Ag2SnTe3 (110) (Cmc21), film thickness 13.5 Å by PET-OMat-S (machine-learned potential) => surface energy 0.21 J/m2